Calculated properties

When SrCaTa2O6 in I-42m (on the lattice of SrCaRu2O6) is calculated with DFT-PBEsol, the calculated band gap is 0.0 eV.